Simulation summary

r2SCAN+rVV10 predicts that anatase TiO₂ (100) (bulk I41/amd, free-standing slab, 8 cation layers) (2×1 in-plane cell, 3 excess O bonded as peroxide on each of the two surfaces per 72 Å²) (remark: not checked against measurements) has a mean cation–anion bond length in cation layer 1 (numbered from the surface, average of the two faces) of 1.929 Å, a mean cation–anion bond length in cation layer 2 (numbered from the surface, average of the two faces) of 1.961 Å, a mean cation–anion bond length in cation layer 3 (numbered from the surface, average of the two faces) of 1.941 Å and a mean cation–anion bond length in cation layer 4 (numbered from the surface, average of the two faces) of 1.946 Å.
HSE06 on r2SCAN geometries predicts that a Ga atom (with a share of the trapped electrons; neighbours O at 1.86, 1.89 and 1.96 Å; nearest metal Ga at 2.49 Å; 1.52 Å from the defect) at an O vacancy (charge 0; the missing O was bonded to 3 Ga; nearest metals Ga at 1.5 Å, Ga at 1.7 Å, Ga at 2.4 Å, Ga at 3.1 Å and Ga at 3.4 Å) in non-crystalline Ga-Zn oxide of metal composition Ga:Zn = 5:1 (remark: such values missed their lab check; a learned potential made the glass) has a ⁷¹Ga NMR quadrupolar coupling parameter C_Q of 11.6 MHz and a quadrupole asymmetry parameter η of 0.30.
RPBE ΔSCF on r2SCAN+rVV10 geometries predicts that a surface W atom (bonded to 10 W, and to 3 C of the adsorbate; 0.1 Å above the adsorbate-free surface's top heavy atom) beside intact adsorbed Ru(EtCp)2 on clean W(110) surface (areal coverage of 0.88 per square nanometer) (remark: its lab check passed, but had no case like this; partly dissociated, with a bond stretched by over 18%) has a W 4f7/2 binding energy (referenced to the Fermi level, calibrated to one measured line) of 31.28 eV and a W 4f7/2 BE shift from the substrate signal of -0.11 eV.
rev-vdW-DF2 gives CH₃ on the Ru(0001) surface at a 2,4-dimethylpentadienyl precoverage of 1.3 nm⁻² (1.59 nm² cell, dmpd: 2,4-dimethylpentadienyl) a Bader charge on the adsorbate (net) of -0.33 e, an adsorption-induced work function change of -0.14 eV and a highest harmonic wavenumber of the adsorbate of 2761 cm^-1.
rev-vdW-DF2 gives interstitial hydrogen beneath the stepped Ir(211) surface (most favorable subsurface site in the 2.15–4.3 Å depth range for the most weakly adsorbed atom at a coverage of 15.1 H atoms per nm² (11 per supercell), the rest left on the surface) a Δr_max of the host atoms (due to all H in the cell) of 0.11 Å and a lattice distortion energy of the host per cell, induced by all H atoms together of 0.40 eV.
DFT-r2SCAN gives polar orthorhombic (Pca21) ZrO2 with N on 3.12% of the anion sites and compensating vacancies on 1.56% of the O sites ((001) film at +2% biaxial strain, Zr32O61N2 cell, uniform polarization reversal with oxygen crossing the cation planes, through Pbcm) (remark: not checked against measurements) a ferroelectric switching barrier of 169.9 meV per formula unit, an energy difference between the reversed and initial states at fixed dopant positions of 16.6 meV per formula unit and a half the switched polarization along c of 71.2 μC cm⁻².
binary-encounter-Bethe (BEB) theory on G0W0 levels//ωB97X-D3(BJ) gives gaseous SiF2(OEt) (name: ethoxodifluorosilicon) (remark: not checked against measurements) an electron energy at the peak of the ionisation cross section of 90 eV.
rev-vdW-DF2 predicts that SiH₂Cl on PF₃-covered, Si-terminated NiSi₂(111) (PF₃ coverage 1.7 nm⁻²) (A = 1.15 nm²) (remark: an adsorbed state may be short-lived) has a nearest-neighbor distance from adsorbate Si to surface Si of 2.33 Å, a Si–H bond length in the adsorbate of 1.50 Å and a Si–Cl bond length in the adsorbate of 2.09 Å.
HISS gives interstitial-type C defect near the boundary of non-crystalline Al₂O₃ on non-crystalline InGaZn₄O₇ (5.7 Å into the amorphous InGaZn4O7 from interface 2, bonded to 3 O at charge +4, bonded to 1 In + 2 O at charge +2) (remark: one site in one model; shallow levels aren't counted; includes a wider rearrangement of the stack; its depth differs with its charge) an equilibrium charge state for E_F = E_VBM of a-InGaZn₄O₇ of 4 e and a q(E_F = E_CBM), a-InGaZn₄O₇ of 2 e.
DFT-HSE06 predicts that an O vacancy near the o-HfO₂(100)/a-SiO₂ interface (at a depth of 3.0 Å inside the orthorhombic HfO₂, measured from interface 1, with 4 Hf nearest neighbours) (remark: one site in one model) has a total spin magnetic moment (q = +1) of 1 μB, a d(Hf–Hf), shortest across the vacancy in the +1 charge state of 3.54 Å and a max. Hirshfeld spin per atom (Hf, q = +1) of 0.27 μB.
DFT-PBEsol gives an isolated Sn adatom at the B-type step (triangular microfacet) on Pt(111) (remark: the same calculation in r2SCAN+rVV10 missed its lab check on metal adatoms) an energy change on adsorbing a free atom at the step's foot (negative if bound) of -5.927 eV.
DFT-r2SCAN predicts that diffusion of the pair of substitutional S and a vacancy on Al sites along the Σ3 (111)[1-10] symmetric tilt grain boundary in CsCl-type IrAl (remark: not checked against measurements) has a migration barrier in the easiest direction minus the bulk's, plus the segregation energy of -0.86 eV.